Simulation summary

Task: estimate the PBEsol result for Br6 Cr1 Cs2 Li1(10-10) (space group P-3m1, no. 164) (thickness t = 19.3 Å).
Answer: VBM depth below vacuum 5.12 eV